monoclinic intermetallic NiPt (C2/m) by r2SCAN → field gradient's asymmetry (Ni) 0.16, field gradient Vzz (Pt) -3.81 ×10²¹ V/m², field gradient's asymmetry (Pt) 0.59